Computed values

DFT (LDA) run on Sc4Ir2Pt (R-3m), neutral Ir vacancy, 28-atom cell finished: electronic DOS in a window of about ±0.4 eV centered on the Fermi energy = 0.573 states/eV per atom
DFT-PBEsol run on Al6Zn2Fe (P-62m), neutral vacant Zn site, 27-atom cell finished: electronic DOS in a window of about ±0.4 eV centered on the Fermi energy = 0.501 states/eV per atom
HISS run on CdMgSSe(010) surface (Cm), 4.2 Å film finished: ionization energy = 7.2 eV
DFT-PBEsol run on Zn4Cu4Au (I4/mmm) finished: average volume per atom = 13 Å3/atom